First-principles data

With r²SCAN, we obtain for an aluminum dopant on a tantalum site in Ta₂Si (ditantalum silicide) [No. 140] (1 of 16 replaced) a lattice parameter a of 6.174 Å, a c of 5.015 Å, a mean dopant–neighbour distance over the 15 closest atoms of 3.005 Å and a volumetric strain based on volume per atom of -0.501 %.
With r²SCAN, we obtain for a nitrogen dopant on an oxygen site (next to 1 Ru) in Ba₃Ru₂BiO₉ [No. 164] (1 of 18 replaced) a lattice parameter a of 5.843 Å, a c of 7.244 Å, a mean separation between the doped site and its nearest neighbour (NN) of 1.722 Å and a volumetric strain based on volume per atom of 0.789 %.
Calculations on MgCd₅SeTe₅ [No. 6] with r²SCAN yield a lattice parameter a of 7.914 Å, a lattice constant b of 4.580 Å and a c of 11.20 Å.
With r²SCAN, we obtain for rock-salt RbBr [Fm-3m] a lattice parameter a of 6.928 Å. When it is measured, a = 6.85 Å.
Calculations on a silver dopant on a hafnium site in cubic trihafnium tetranitride [No. 220] (1 of 24 replaced) with r²SCAN yield a lattice parameter a of 6.723 Å, a mean dopant–neighbour distance over the 8 closest atoms of 2.412 Å and a volumetric strain based on volume per atom of 0.748 %.
With r²SCAN, we obtain for a copper dopant on a cadmium site (site 6 of 7) in Cd₇S₂Te₅ [No. 160] (1 of 21 replaced) a lattice parameter a of 4.463 Å, a c of 77.15 Å, a mean dopant–neighbour distance over the 4 closest atoms of 2.513 Å and a volumetric strain based on volume per atom of -1.796 %.
Calculations on IrCu [C2/m] with r²SCAN yield a lattice parameter a of 13.61 Å, a lattice constant b of 2.694 Å, a c of 4.529 Å, a mass per unit volume of 16.20 g/cm3, an average nearest-neighbor distance ⟨dNN⟩ of 2.551 Å and an interaxial angle β in the conventional cell of 108.6 °.
With r²SCAN, we obtain for HfZrNb₂N₄ [No. 187] a lattice parameter a of 3.049 Å and a c of 11.13 Å.